Calculated properties

Q: What does HSE06 give for the (N_{O} + Ca_{Hf}) complex in monoclinic hafnia (P2₁/c) (charge 0, spin 1/2, on the O site with 3 Hf at a mean 2.08 Å, about C1 symmetry, nucleus: Hf with 6 O at 2.05 to 2.25 Å and 1 N at 2.40 Å, 2.4 Å from the atom with the most spin) (remark: the isotropic part lacks core polarization)?
A: The isotropic ¹⁷⁷Hf hyperfine coupling a is -9.85 MHz and the axial ¹⁷⁷Hf hyperfine coupling b (A∥ = a + 2b) is 1.46 MHz.